Calculated properties

- InLi2Br3 (P-4m2): r2SCAN+rVV10 shifted to the HSE06 gap threshold energy for direct absorption of 1 per micrometer 3.88 eV, computed E_onset − Eg 0.30 eV, threshold energy for direct absorption of 10 per micrometer 4.06 eV, direct contribution to the absorption coefficient at 589 nm 0.00 per μm, maximum theoretical PV efficiency for a 0.5-micrometer-thick absorber (direct absorption only) 0.1 %